CaLa2Pd2 (P4/mbm); r2SCAN; states at the Fermi level per eV per atom of its element (Ca 3d): 0.50; states at the Fermi level per eV per atom of its element (La 5d): 1.16; states at the Fermi level per eV per atom of its element (La 4f): 0.12; states at the Fermi level per eV per atom of its element (Pd 4d): 0.10